DFT results

[B3LYP-D4/C-PCM] first intermediate in the aqueous cleavage of the Si-N bond of Si(NHSiH3)F2-NHSiH3 (a cluster model of silicon nitride) by HO2⁻ (keeping its O-O bond), 3 further explicit waters, etchant at 1 mol/L, associative path; at this point: adduct: Si-N distance (bond to the leaving group) = 1.732 Å, Si-O distance (new bond) = 1.741 Å, angle between the new bond and the bond to the leaving group = 118 degrees
[B3LYP-D4/C-PCM] first transition state in the aqueous cleavage of the Si-N bond of Si(SiH3)3-NHSiH3 (a cluster model of silicon-rich nitride) by F⁻, 3 further explicit waters, etchant at 1 mol/L, associative path; at this point: Si-F forms: Si-N distance (bond to the leaving group) = 1.771 Å, magnitude of the imaginary frequency = 88 cm-1, Si-F distance (forming bond) = 2.142 Å, angle between the forming bond and the bond to the leaving group = 84 degrees
[ωB97X-D3(BJ)] transition state of the gas-phase ligand exchange Sb(N(CH3)2)3 + Si2H6 → SbH(N(CH3)2)2 + CH3N(CH3)SiH2SiH3, singlet path: Si-N distance (forming bond) = 1.95 Å, Si-N Mayer bond order (forming bond) = 0.64
[B3LYP-D4/C-PCM] third TS of the aqueous SiF₃-NHBH₂ + HF reaction (Si-N bond-breaking pathway, cluster model of SiBN), 3 further explicit waters, etchant at 1 mol/L, associative path; at this point: Si-N breaks: Si-N distance (bond to the leaving group) = 2.442 Å, magnitude of the imaginary frequency = 122 cm-1
[ωB97X-D3(BJ)] intermediate of the gas-phase ligand exchange Zr(N(CH3)2)4 + SiH2Cl2 → Zr(N(CH3)2)3Cl + SiH2ClN(CH3)2, singlet, with both the old and the new bonds: Si-N distance (bond that the reaction forms) = 1.95 Å, Si-N Mayer bond order (bond that the reaction forms) = 0.64
[B3LYP-D4/C-PCM] first transition state in the aqueous cleavage of the Si-N bond of SiCl(OH)2-NHSiH3 (a cluster model of nitride with leftover Cl) by H2PO4⁻, 3 further explicit waters, etchant at 1 mol/L, associative path; at this point: Si-O forms: Si-N distance (bond to the leaving group) = 1.713 Å, magnitude of the imaginary frequency = 122 cm-1, Si-O distance (forming bond) = 2.304 Å, angle between the forming bond and the bond to the leaving group = 81 degrees
[B3LYP-D4/C-PCM] fourth transition state in the aqueous cleavage of the Si-N bond of SiF3-N(SiH3)2 (a cluster model of silicon nitride) by F⁻, 6 further explicit waters, etchant at 1 mol/L, associative path; at this point: Si-N breaks: Si-N distance (bond to the leaving group) = 2.706 Å, magnitude of the imaginary frequency = 72 cm-1
[B3LYP-D4/C-PCM] first transition state in the aqueous cleavage of the Si-N bond of Si(OPO(OH)2)(OH)2-NHSiH3 (a cluster model of nitride in phosphoric acid) by HF with H3PO4, 3 further explicit waters, etchant at 1 mol/L, its parts already together, associative path; at this point: Si-O forms: Si-N distance (bond to the leaving group) = 1.844 Å, magnitude of the imaginary frequency = 83 cm-1, Si-O distance (forming bond) = 2.525 Å, angle between the forming bond and the bond to the leaving group = 174 degrees
[B3LYP-D4/C-PCM] first intermediate in the aqueous cleavage of the Si-N bond of Si(OSiH3)2(NH2)-NHSiH3 (a cluster model of silicon oxynitride) by F⁻ with NH4⁺, 3 further explicit waters, etchant at 1 mol/L, its parts already together, associative path; at this point: adduct: Si-N distance (bond to the leaving group) = 1.737 Å, Si-F distance (new bond) = 1.799 Å, angle between the new bond and the bond to the leaving group = 89 degrees
[B3LYP-D4/C-PCM] third activated complex formed as the HF₂⁻ ion breaks the Si–N bond of Si(NH₂)₂(OH)-NHSiH₃ (a cluster mimicking silicon nitride) in aqueous solution, 6 further explicit waters, etchant at 1 mol/L, associative path; at this point: Si-N breaks: Si-N distance (bond to the leaving group) = 2.497 Å, magnitude of the imaginary frequency = 107 cm-1
[B3LYP-D4/C-PCM] first transition state in the aqueous cleavage of the Si-N bond of Si(OH)2F-NHSiH3 (a cluster model of silicon nitride) by HO2⁻ (keeping its O-O bond), 3 further explicit waters, etchant at 1 mol/L, associative path; at this point: Si-O forms: Si-N distance (bond to the leaving group) = 1.713 Å, magnitude of the imaginary frequency = 123 cm-1, Si-O distance (forming bond) = 2.364 Å, angle between the forming bond and the bond to the leaving group = 80 degrees
[B3LYP-D4/C-PCM] third transition state in the aqueous cleavage of the Si-N bond of Si(OSiH3)2(NH2)-NHSiH3 (a cluster model of silicon oxynitride) by H2F3⁻, 3 further explicit waters, etchant at 1 mol/L, associative path; at this point: Si-F forms: Si-N distance (bond to the leaving group) = 1.899 Å, magnitude of the imaginary frequency = 66 cm-1, Si-F distance (forming bond) = 2.871 Å, angle between the forming bond and the bond to the leaving group = 65 degrees